## cation-anion co-doped ZrO2 (Al on 3.12% of metal sites, H on 1.56% of anion sites) in the antipolar orthorhombic Pbca phase, unstressed, disorder represented by a single Zr31AlO63H quasirandom cell
r²SCAN+rVV10 results
ECN of O: 3.4
mean bond length of oxygen atoms: 2.138 Å

## As substituting for the Si of a Si dangling bond back-bonded to two N and one O, near the Si4O5N2/Si(001) interface, z = 1.9 Å into amorphous Si4O5N2, with z = 0 at interface 1
DFT-r2SCAN results
remark: one site in one model; shallow levels aren't counted
Fermi-level-independent charge state within the band gap of Si: 0.00 e

## baddeleyite-type HfO2, W-vacancy pair (WHf–VO), O site in a shell of 3 Hf, mean radius 2.08 Å, charge states -1 and -2 with net moments of 3 μB and 2 μB respectively
DFT-HSE06 results
remark: the spin is unsure; the carrier changes its orbital on the way; such barriers missed their lab check, and real ones can be far lower
electron capture barrier from Marcus theory (initial charge state -1): 0.01 eV

## gallium nitride GaN, Bi-for-Ga substitution (BiGa), defect charge +2, conc. 1E20 cm-3, w/o free-carrier scattering, directional avg.
HSE06 (partly with r²SCAN force constants) + T-matrix and Boltzmann transport results
remark: the same calculation in r2SCAN missed its lab check on dopants that give free carriers; the defect's scattering is probably a little low; from a small supercell, whose images affect the defect strongly
kL (T = 200 K): 127 W/(m·K)
kL (T = 400 K): 75.3 W/(m·K)
kL (T = 600 K): 56.1 W/(m·K)

## a-InGaO (In:Ga = 1:2), O atom (bonded to 1 In and 2 Ga; 2.92 Å from the defect) at interstitial H (charge -1; as a hydroxyl; nearest metals Ga at 2.4 Å, Ga at 2.6 Å, In at 2.6 Å, Ga at 2.7 Å and In at 3.0 Å)
DFT-r2SCAN results
remark: not checked against measurements; a learned potential made the glass; metals trap two of the electrons, and in HSE06 such forms are almost never as stable as charge +1; without the cell's charged background, about 0.2 eV higher per unit of positive charge; with the core hole its sign may differ
initial-state ΔBE(O 1s) vs. the O mean in the defect-free film: -0.27 eV
initial-state O 1s core-level binding energy shift relative to the same atom in the defect-free structure: -0.04 eV

## 4H-SiC, Ir in an interstitial position (Ir_{i}), 4H polytype, charge +3, atom: Ir with 6 C at 2.18 to 2.21 Å and 6 Si at 2.20 to 2.69 Å, part of the defect
HSE06 ΔSCF on r²SCAN geometries results
remark: such values missed their lab check, which had only other elements; the frozen core may make Ir's shifts too large
ΔEB(Ir 4f) relative to Ir_Si (q = +1): 1.65 eV

## low-cristobalite SiO2(101) (single-silanol coverage: 4.9 nm⁻²), band of the O-H stretch of hydrogen-bonded OH bonded to Si (the lower in wavenumber of 2 such; one mode per cell) at the reacting site after the step O-H* + SiMe3(OMe) → O-SiMe2(OMe)* + CH4, A_cell = 1.6 nm²
r²SCAN+rVV10 results
remark: such values missed their lab check in r2SCAN+rVV10; the product may have lower forms
harmonic frequency ω: 3427 cm^-1
harmonic wavenumber after deuteration (H → D): 2498 cm^-1

## reaction Ru(cod)(CO)3* → Ru(cyclo[CCH2CH2CHCHCH2CH2CH])(CO)3* + H* on Ru(0001) precovered with 7.5 CO per nm², 1.59 nm² cell, cod: 1,5-cyclooctadiene
rev-vdW-DF2 results
remark: this method missed its lab check on clean surfaces' barriers; a ligand is bound by another atom than usual
Ea from the adsorbed reactant: 0.53 eV

## Cu–CH3N(CH3)CH2C(CH3)O bond scission in Cu(CH3N(CH3)CH2C(CH3)O)* on the Al/Cu-terminated (101) surface of θ-CuAl2, giving Cu* + CH3N(CH3)CH2C(CH3)O*
r²SCAN+rVV10//rev-vdW-DF2 results
remark: the same calculation in rev-vdW-DF2 missed its lab check; the saddle has no imaginary mode on a rigid slab; the barrier may be too low, as DFT didn't follow the whole path; an earlier saddle may be higher
Ea from the adsorbed reactant: 0.48 eV

## palladium silicide PdSi (space group Pnma, no. 62)
RPBE on rescaled r²SCAN geometries results
bulk density of states at the Fermi energy: 0.273 states/(eV atom)

## decomposition of surface-bound CH3OH to surface-bound CH3 and OH on aluminum-terminated NiAl(100)
harmonic transition-state theory on optB88-vdW//rev-vdW-DF2 results
remark: the same calculation in rev-vdW-DF2 missed its lab check on barriers
log10 of the rate constant of the forward reaction in s⁻¹ at 200 °C: 6.0
log10 of the rate constant of the forward reaction in s⁻¹ at 300 °C: 7.6
log10 of the rate constant of the forward reaction in s⁻¹ at 400 °C: 8.7
log10 of the site-normalized backward rate constant in s⁻¹ at unit coverages, 300 °C: -14.4
log10 of the reactive sticking probability at 300 °C: -0.2

## reaction Ru(acac)3* → Ru(acac)2* + acac* on Al-terminated RuAl(100) precovered with 2.5 CH3 per nm², 1.61 nm² cell, acac: acetylacetonate
harmonic transition-state theory on rev-vdW-DF2 results
remark: this method missed its lab check on clean surfaces' barriers; DFT didn't follow the whole path; may be too fast, as any rise to the separated fragments isn't counted
log10 of the rate constant of the forward reaction in s⁻¹ at 200 °C: 10.8
log10 of the rate constant of the forward reaction in s⁻¹ at 300 °C: 11.1
log10 of the rate constant of the forward reaction in s⁻¹ at 400 °C: 11.3

## palladium silicide Pd2Si (space group P-62m, no. 189), B_{i} diffusion, slowest diffusion direction, almost isotropic
r²SCAN+rVV10 + harmonic transition-state theory on rescaled r²SCAN geometries and vibrations results
remark: not checked against measurements
log₁₀ D (D in m²/s) at 100 °C: -24.3
log₁₀ D (D in m²/s) at 400 °C: -16.3
log₁₀ D (D in m²/s) at 800 °C: -12.7
Arrhenius activation energy Ea of diffusion at 400 °C: 1.31 eV
log10 D0 (D0 in m²/s, T = 400 °C): -6.5

## gas-phase oxidative addition Ir(EtCp)(CO) + HCl → IrH(EtCp)Cl(CO)
collision theory for hard spheres 5 Å across results
remark: not checked against measurements; no saddle was found, and the real rate may be far lower; needs a change of spin, so may be far slower; another path, which needs no crossing of spins, may set the rate; may be far slower at low pressure
upper-bound log10 k_inf (singlet pathway, T = 100 °C, k_inf in cm3 molecule-1 s-1): -9.4
upper-bound log10 k_inf (singlet pathway, T = 200 °C, k_inf in cm3 molecule-1 s-1): -9.4
upper-bound log10 k_inf (singlet pathway, T = 300 °C, k_inf in cm3 molecule-1 s-1): -9.3
upper-bound log10 k_inf (singlet pathway, T = 400 °C, k_inf in cm3 molecule-1 s-1): -9.3

## α-Al2O3(0001) (initially bare) modified by replacing O with 2 Cl, 2.9 nm⁻², recoil ejection of AlCl from the surface, kick along the outward normal to the group fragment of 1 Al and 1 Cl as a whole, which has 2 Al-O and 2 Al-Cl bonds to the surface and whose Al lies 1.64 Å below the highest atom, 1.37 nm² cell at 0 K
DFT-r2SCAN results
remark: not checked against measurements
frozen-atom removal energy (to take neutral fragment of 1 Al and 1 Cl far away with every atom frozen): 10.10 eV

## gaseous AlF3(NCMe), name: (acetonitrile)trifluoroaluminium
binary-encounter-Bethe (BEB) theory on G0W0 levels//ωB97X-D3(BJ) results
remark: not checked against measurements
electron-impact total ionization cross section (TICS) at 15 eV: 0.184 Å²
electron-impact total ionization cross section (TICS) at 20 eV: 2.12 Å²
electron-impact total ionization cross section (TICS) at 30 eV: 5.87 Å²
electron-impact total ionization cross section (TICS) at 50 eV: 9.71 Å²
electron-impact total ionization cross section (TICS) at 70 eV: 11.1 Å²
electron-impact total ionization cross section (TICS) at 100 eV: 11.5 Å²